Relaxed structures from a DFT study of F on N's site next to Zn on Ga's site in GaN (P63mc)

They can include metastable forms, forms that only their symmetry keeps from distorting, and reference structures, such as a clean host or a free molecule. Many lattices were held, and may come from another functional. Learned potentials proposed many of the starting structures, and made any amorphous part.

A supercell with the defect (1 F, 35 Ga, 35 N and 1 Zn atoms, charge +1), relaxed in r2SCAN:
72
Lattice="-7.9599 2.7574 5.1846 7.9599 -2.7574 5.1846 4.7759 8.2721 5.1846" pbc="T T T"
N -0.007 1.841 1.947
Ga -1.575 0.908 2.607
Ga 1.594 0.938 2.601
N 6.377 -1.846 4.536
N 4.77 0.922 4.539
N 1.601 0.988 4.517
N -3.187 3.678 4.542
N -0.008 3.698 4.543
N 3.196 3.681 4.541
N -1.584 0.918 4.55
Ga -3.164 1.843 5.16
Ga 3.17 1.845 5.19
Ga 0.009 1.857 5.178
Ga 6.38 1.857 5.184
Ga -1.605 4.583 5.186
Ga 1.607 4.568 5.184
Ga 4.77 4.599 5.19
Ga 3.189 7.349 5.198
Ga 4.963 -0.817 5.256
N 4.775 -0.923 7.142
N -3.171 1.844 7.141
N 0.003 1.842 7.135
N 3.183 1.842 7.138
N 6.365 1.838 7.134
N -4.771 4.596 7.133
N -1.592 4.599 7.136
N 1.592 4.598 7.134
N 4.775 4.592 7.135
N 7.959 4.582 7.143
N 0.001 7.356 7.141
N 3.18 7.356 7.137
N 6.357 7.36 7.143
Ga 7.959 6.437 7.519
Ga -1.573 0.912 7.763
Ga 1.598 0.921 7.784
Ga 4.768 0.938 7.781
Ga 7.959 0.92 7.776
Ga -3.187 3.691 7.768
Ga 0.003 3.678 7.775
Ga 3.183 3.677 7.781
Ga 6.352 3.674 7.77
Ga 9.565 3.667 7.768
Ga -4.777 6.433 7.776
Ga -1.613 6.434 7.782
Ga 1.608 6.427 7.789
Ga 4.766 6.423 7.788
Ga -0.014 9.2 7.782
N 1.595 0.925 9.738
N -0.006 3.678 9.727
N 3.179 3.666 9.73
N 6.356 3.687 9.725
N 9.561 3.674 9.724
N -1.601 6.438 9.727
N 1.578 6.426 9.731
N 4.72 6.396 9.704
F 8.102 6.353 9.681
N -3.195 9.191 9.742
N 0.006 9.188 9.751
Ga -0.004 7.334 10.347
Ga -1.609 10.119 10.342
Ga 0.026 1.845 10.371
Ga 3.182 1.84 10.372
Ga 7.96 4.383 10.439
Ga 1.593 4.586 10.368
Ga 4.754 4.608 10.376
Ga 3.172 7.34 10.365
Zn 6.13 7.491 10.466
N 1.589 4.593 12.321
N 4.771 4.596 12.325
N 3.183 7.351 12.323
N 6.372 7.35 12.396
Ga 4.779 6.43 12.972

A supercell with the defect (1 F, 35 Ga, 35 N and 1 Zn atoms, charge +1), relaxed in HSE06:
72
Lattice="-7.9599 2.7574 5.1846 7.9599 -2.7574 5.1846 4.7759 8.2721 5.1846" pbc="T T T"
N -0.006 1.841 1.947
Ga -1.574 0.908 2.607
Ga 1.595 0.938 2.601
N 6.379 -1.844 4.538
N -1.584 0.918 4.55
N 4.772 0.921 4.541
N 1.599 0.996 4.517
N -3.186 3.678 4.542
N -0.009 3.7 4.544
N 3.197 3.681 4.542
Ga -3.163 1.844 5.157
Ga 3.17 1.845 5.19
Ga 0.008 1.86 5.178
Ga 6.381 1.859 5.184
Ga -1.606 4.582 5.186
Ga 1.608 4.566 5.184
Ga 4.769 4.6 5.19
Ga 3.188 7.349 5.198
Ga 4.972 -0.813 5.258
N 4.776 -0.922 7.142
N -3.171 1.844 7.139
N 0.002 1.842 7.136
N 3.183 1.841 7.139
N 6.365 1.839 7.135
N -4.77 4.596 7.135
N -1.593 4.599 7.137
N 1.592 4.597 7.135
N 4.775 4.591 7.136
N 7.958 4.583 7.141
N 0.001 7.355 7.141
N 3.179 7.356 7.137
N 6.358 7.359 7.142
Ga 7.96 6.436 7.503
Ga -1.574 0.912 7.763
Ga 1.597 0.922 7.785
Ga 4.768 0.939 7.781
Ga 7.959 0.921 7.776
Ga -3.187 3.689 7.768
Ga 0.002 3.678 7.775
Ga 3.183 3.677 7.781
Ga 6.352 3.675 7.769
Ga 9.564 3.667 7.767
Ga -4.777 6.433 7.776
Ga -1.615 6.434 7.781
Ga 1.608 6.426 7.788
Ga 4.765 6.423 7.787
Ga -0.014 9.2 7.782
N 1.596 0.927 9.74
N -0.006 3.679 9.729
N 3.179 3.665 9.731
N 6.358 3.687 9.726
N 9.561 3.672 9.726
F 8.111 6.349 9.679
N -1.601 6.439 9.726
N 1.576 6.426 9.731
N 4.712 6.394 9.703
N -3.197 9.191 9.743
N 0.006 9.188 9.753
Ga -0.005 7.333 10.343
Ga -1.611 10.12 10.339
Ga 0.028 1.846 10.371
Ga 3.183 1.84 10.373
Ga 7.961 4.374 10.442
Ga 1.593 4.586 10.368
Ga 4.753 4.608 10.375
Ga 3.169 7.34 10.364
Zn 6.127 7.492 10.467
N 1.589 4.593 12.322
N 4.771 4.597 12.325
N 3.182 7.351 12.324
N 6.37 7.351 12.405
Ga 4.777 6.43 12.973

A supercell with the defect (1 F, 35 Ga, 35 N and 1 Zn atoms, charge +1), relaxed in PBEsol:
72
Lattice="-7.9599 2.7574 5.1846 7.9599 -2.7574 5.1846 4.7759 8.2721 5.1846" pbc="T T T"
N -0.006 1.841 1.947
Ga -1.574 0.909 2.607
Ga 1.595 0.938 2.601
N 6.379 -1.846 4.536
N -1.584 0.918 4.55
N 4.77 0.923 4.539
N 1.6 0.987 4.518
N -3.187 3.679 4.542
N -0.008 3.698 4.543
N 3.197 3.68 4.542
Ga -3.165 1.843 5.158
Ga 3.169 1.844 5.191
Ga 0.008 1.857 5.179
Ga 6.38 1.857 5.185
Ga -1.605 4.582 5.187
Ga 1.607 4.566 5.185
Ga 4.769 4.599 5.191
Ga 3.188 7.349 5.199
Ga 4.969 -0.814 5.257
N 4.776 -0.922 7.143
N -3.17 1.845 7.139
N 0.003 1.842 7.136
N 3.183 1.841 7.139
N 6.365 1.838 7.135
N -4.771 4.596 7.134
N -1.592 4.599 7.136
N 1.592 4.597 7.134
N 4.775 4.592 7.135
N 7.958 4.581 7.141
N 0.001 7.355 7.142
N 3.18 7.356 7.137
N 6.356 7.36 7.141
Ga 7.959 6.437 7.512
Ga -1.574 0.912 7.763
Ga 1.598 0.923 7.785
Ga 4.768 0.939 7.782
Ga 7.959 0.92 7.777
Ga -3.186 3.69 7.769
Ga 0.002 3.678 7.776
Ga 3.184 3.677 7.782
Ga 6.353 3.674 7.77
Ga 9.565 3.667 7.767
Ga -4.776 6.434 7.777
Ga -1.614 6.434 7.782
Ga 1.608 6.426 7.789
Ga 4.766 6.424 7.788
Ga -0.014 9.201 7.779
N 1.596 0.927 9.738
N -0.006 3.678 9.727
N 3.18 3.666 9.73
N 6.355 3.686 9.724
N 9.563 3.671 9.724
N -1.602 6.438 9.726
N 1.578 6.426 9.731
N 4.72 6.397 9.704
F 8.103 6.352 9.679
N -3.196 9.191 9.742
N 0.006 9.188 9.748
Ga -0.005 7.334 10.344
Ga -1.61 10.119 10.341
Ga 0.026 1.845 10.372
Ga 3.182 1.84 10.374
Ga 7.96 4.376 10.441
Ga 1.593 4.586 10.369
Ga 4.754 4.608 10.377
Ga 3.171 7.34 10.365
Zn 6.121 7.495 10.47
N 1.589 4.593 12.321
N 4.771 4.597 12.325
N 3.183 7.351 12.323
N 6.371 7.352 12.396
Ga 4.779 6.431 12.973

A supercell with the defect (1 F, 35 Ga, 35 N and 1 Zn atoms, charge +1), relaxed in RPBE:
72
Lattice="-7.9599 2.7574 5.1846 7.9599 -2.7574 5.1846 4.7759 8.2721 5.1846" pbc="T T T"
N -0.007 1.841 1.946
Ga -1.574 0.909 2.609
Ga 1.595 0.939 2.6
N 6.375 -1.847 4.535
N 4.768 0.924 4.538
N 1.604 0.987 4.516
N -3.187 3.677 4.542
N -0.008 3.698 4.543
N 3.197 3.682 4.541
N -1.582 0.917 4.551
Ga -3.162 1.843 5.162
Ga 3.17 1.846 5.192
Ga 0.011 1.856 5.178
Ga 6.379 1.858 5.184
Ga -1.606 4.582 5.186
Ga 1.607 4.568 5.183
Ga 4.77 4.601 5.19
Ga 3.187 7.349 5.199
Ga 4.967 -0.812 5.259
N 4.774 -0.924 7.145
N -3.169 1.845 7.144
N 0.004 1.841 7.135
N 3.183 1.842 7.139
N 6.365 1.837 7.134
N -4.771 4.596 7.133
N -1.591 4.599 7.136
N 1.592 4.598 7.133
N 4.775 4.591 7.134
N 7.958 4.581 7.146
N 0.001 7.357 7.144
N 3.18 7.356 7.138
N 6.354 7.362 7.142
Ga 7.957 6.438 7.512
Ga -1.573 0.911 7.762
Ga 1.598 0.921 7.783
Ga 4.768 0.938 7.782
Ga 7.958 0.92 7.776
Ga -3.186 3.692 7.768
Ga 0.003 3.677 7.774
Ga 3.183 3.678 7.781
Ga 6.351 3.674 7.77
Ga 9.566 3.667 7.767
Ga -4.777 6.433 7.776
Ga -1.613 6.435 7.783
Ga 1.608 6.426 7.79
Ga 4.766 6.423 7.787
Ga -0.012 9.2 7.785
N 1.595 0.926 9.737
N -0.007 3.678 9.727
N 3.179 3.665 9.729
N 6.353 3.687 9.723
N 9.562 3.675 9.723
N -1.601 6.439 9.727
N 1.579 6.426 9.732
N 4.724 6.394 9.702
F 8.082 6.364 9.683
N -3.197 9.192 9.741
N 0.007 9.188 9.754
Ga -0.004 7.333 10.348
Ga -1.611 10.12 10.341
Ga 0.025 1.845 10.37
Ga 3.182 1.84 10.372
Ga 7.958 4.377 10.442
Ga 1.593 4.585 10.368
Ga 4.753 4.607 10.377
Ga 3.176 7.338 10.364
Zn 6.142 7.484 10.462
N 1.589 4.593 12.321
N 4.771 4.597 12.325
N 3.184 7.35 12.322
N 6.375 7.349 12.397
Ga 4.78 6.431 12.971
